Simulation summary

Crystal & Space group & Theory & Resistivity times mean free path along worst axis [×10⁻¹⁶ Ω m²] \\
\hline
vanadium rhodium germanide (VRhGe) & P4/nmm & r2SCAN & 61.6 \\
RuOI2 & Immm & r²SCAN+rVV10 & 219 \\